{"formula": "Cd2Zn3O5", "sg": "Cm, monoclinic", "xc": "PET-MAD-S 1.6 (machine-learned potential)", "lowest optical phonon at the zone centre (negative if imaginary) [cm⁻¹]": 58.27}
{"formula": "FeCo3Pd2", "sg": "P2/m, monoclinic", "case": "at the lattice parameters of FeCo3Ni2", "xc": "DFT (r2SCAN)", "density of states within about 0.2 eV of the Fermi level [states/eV per atom]": 0.655, "spin polarisation near the Fermi level [%]": -64.45, "largest spin moment on one atom [μB]": 2.910}
{"formula": "KAgTe", "sg": "P-62m, hexagonal", "xc": "DFT (r2SCAN)", "volume [Å³ per atom]": 28}
{"formula": "AlCu", "sg": "P6/mmm, hexagonal", "case": "uniaxial [1-100] strain of +2.4%, laterally clamped", "xc": "HSEsol", "remark": "doubtful", "energy relative to the unstrained cell [meV/atom]": 3.990}
{"formula": "TiHfIr2", "sg": "P4/mmm, tetragonal", "xc": "DFT (PBEsol)", "remark": "without LO-TO splitting", "highest zone-center phonon [cm⁻¹]": 297}
{"formula": "Mg2Au3Sb", "sg": "P-3m1", "xc": "optPBE-vdW", "volume [Å³ per atom]": 20}
{"formula": "MnGa4", "sg": "Im-3m, cubic", "case": "under biaxial strain of -1% in the (001) plane", "xc": "DFT (PBEsol)", "magnetic moment [μB per atom]": 0.0}
{"formula": "Y2SH4", "sg": "R-3m, rhombohedral", "xc": "vdW-DF-cx", "lowest optical phonon at the zone centre (negative if imaginary) [cm⁻¹]": 117.2}
{"formula": "Ti2Co2Cu", "sg": "Immm, orthorhombic", "xc": "DFT (PBEsol)", "bulk modulus [GPa]": 180}
{"formula": "Sc2CaSnO6", "sg": "R3, rhombohedral", "xc": "DFT (r2SCAN)", "volume [Å³ per atom]": 12}
{"formula": "Hf4InAl", "sg": "P-6m2, hexagonal", "xc": "MACE-MPA-0 (machine-learned potential)", "lowest optical phonon at the zone centre (negative if imaginary) [cm⁻¹]": 58.73}
{"formula": "Al3P2As", "sg": "P3m1", "case": "-0.75% uniaxial strain along [1-100]", "xc": "PET-OMAD-S (machine-learned potential)", "volume [Å³ per atom]": 21}